Computed values

Task: estimate the HISS result for CoNiCu2(11-20) surface [P-6m2, no. 187] (3.7 Å film) (remark: doubtful: the cells may be in different spin or electronic states, so their differences needn't come from the stated change).
Answer: net magnetization 0.74 μB/atom

Q: What does r2SCAN give for Ba4V2Se5S3 [P1, no. 1]?
A: The net magnetization is 0.14 μB/atom.

Task: estimate the r2SCAN+rVV10 result for the (100) surface of Mn4RhCo3 [I4/mmm] (8.1 Å film).
Answer: net magnetization 2.50 μB/atom

Q: What does PBEsol give for CuSO4(101) surface [P-42c, no. 112] (11.8 Å film) (remark: doubtful)?
A: The net magnetization is 0.14 μB/atom.

Task: estimate the AM05 result for FeRuCoNi [Fmmm, no. 69].
Answer: net magnetization 0.79 μB/atom

Q: What does PBEsol+U give for ScInCrF6(100) surface [C2, no. 5] (5.8 Å film)?
A: The net magnetization is 0.44 μB/atom.

Task: estimate the LDA result for a film, in (10-10) orientation, of WRu5 (about 8 Å thick ({11-20} on the underlying hexagonal axes), with Co for the outermost Ru).
Answer: net magnetization 0.56 μB/atom

Task: estimate the vdW-DF-C09 result for Cr2Rh3Zn(101) surface [P4/mmm, no. 123] (11.3 Å film) (remark: doubtful).
Answer: net magnetization 0.42 μB/atom

Task: estimate the PBEsol+SOC result for rhombohedral DyOF(0001) surface (6.3 Å film).
Answer: net magnetization 1.64 μB/atom

Q: What does PBEsol give for a (010) film of MnPdTe4 (about 8 Å thick ({11-20} on the underlying hexagonal axes), with Cd for the outermost Mn)?
A: The net magnetization is 0.20 μB/atom.

Q: What does PBEsol+SOC give for Cu2MoBr6 [R-3]?
A: The net magnetization is 0.22 μB/atom.

Task: estimate the PBEsol result for a film, in (11-20) orientation, of CuO2Br (about 9 Å thick (on the ordered crystal's own axes), with Co for the outermost Cu).
Answer: net magnetization 0.24 μB/atom

Q: What does PBEsol give for FeIn2Se4 [I-42m, no. 121]?
A: The net magnetization is 0.57 μB/atom.

Q: What does r2SCAN give for a film, in (0001) orientation, of Fe2Co2Ge (about 12 Å thick (on the ordered crystal's own axes), with Ru for the outermost Fe)?
A: The net magnetization is 1.65 μB/atom.

Task: estimate the PBEsol result for TlMnAsI6 [P312, no. 149].
Answer: net magnetization 0.56 μB/atom

Q: What does HSE12 give for the (001) surface of rock-salt CrN [Fm-3m] (6.1 Å film) (remark: not the ground state)?
A: The net magnetization is 1.49 μB/atom.

Task: estimate the HSE12 result for VNbO4(010) surface [C2/c, no. 15] (10.0 Å film).
Answer: net magnetization 0.33 μB/atom

Q: What does r2SCAN give for USiS [P4/nmm]?
A: The net magnetization is 0.61 μB/atom.

Q: What does PBEsol+SOC give for UTi2O6 [C2/m]?
A: The net magnetization is 0.18 μB/atom.

Q: What does PBEsol give for the (11-20) surface of Mn3Fe5 [R-3m] (6.1 Å film) (remark: doubtful: the cells may be in different spin or electronic states, so their differences needn't come from the stated change)?
A: The net magnetization is 0.22 μB/atom.

Q: What does r2SCAN give for the (100) surface of MoFe4 [I4/m] (9.6 Å film) (remark: doubtful)?
A: The net magnetization is 1.93 μB/atom.

Q: What does PBEsol give for Ta3V2S8 [C2/m, no. 12]?
A: The net magnetization is 0.08 μB/atom.

Q: What does PBEsol give for MnRuBi2P2 [Pm, no. 6] (remark: doubtful: it relaxed to a cell whose proportions differ from the given one's by over 8%)?
A: The net magnetization is 0.13 μB/atom.

Task: estimate the HISS result for RhCoZnSn(110) surface [F-43m, no. 216] (8.6 Å film).
Answer: net magnetization 0.40 μB/atom